MnGa₂SbO₈ in Cmmm, neutral V_O (next to 1 Ga, 1 Mn and 1 Sb), supercell size: 24 atoms by HSE06 → near-Fermi-level density of states (DOS, window half-width ≈ 0.4 eV) 0.000 states/eV per atom, total spin magnetic moment of the cell 6 μ_B, highest spin moment of any atom 2.744 μ_B
TiCrIr6 in P-6m2, Fe substituting for Ir (site 2 of 2), 1 in 18 by MACE-MPA-0 (machine-learned potential) → energy of substitution 0.4 eV
FrZnAs(112̄0) in P6̄m2, d_slab = 8.5 Å by PET-MAD-S 1.6 (machine-learned potential) → γ_surf 0.3 J m-2
NbSiSb in P4/nmm by r2SCAN → near-Fermi-level density of states (DOS, window half-width ≈ 0.4 eV) 0.199 states/eV per atom